Computed values

formula	case	method	V–C nearest-neighbour bond length for charge +3 [Å]	distance of the V atom from the lattice site, charge +3 [Å]	V–C nearest-neighbour bond length for charge +2 [Å]	distance of the V atom from the lattice site, charge +2 [Å]	V–C nearest-neighbour bond length for charge +1 [Å]	distance of the V atom from the lattice site, charge +1 [Å]
4H-carborundum	vanadium substitutional on C, at the 2a Wyckoff position with 4 Si nearest neighbours, average distance 1.89 Å	DFT-HSE06	1.99	1.55	2.01	1.47	2.13	1.27